Within LDA on r2SCAN+rVV10 geometries, an unsupported MgO(100) film (NaCl structure, Fm-3m, 8 cation layers) (2×2 in-plane cell, uptake of 5 H2O per face per 35 Å²) (remark: not checked against measurements) is found to have an energy relative to the bulk rock salt (Fm-3m) phase and free H2O at 0 K of -235.8 meV per cation.